Computed values

LaCu₂SnGe (space group I4mm, no. 107) was studied in r2SCAN+SOC, where its cell volume per atom equals 20 A^3/atom.